First-principles data

When Mg2PdPt (Fm-3m) is calculated with DFT-r2SCAN, the density of states at the Fermi level is 0.33 per eV per atom. We ran r2SCAN+U on Mn2O3 (P-1) and found that its m_e* at 12° from b is 0.90 m_e, its effective electron mass at 15° to the [111] direction is 1.3 m_e and its effective electron mass at 14° to the [10−1] direction is 3.5 m_e.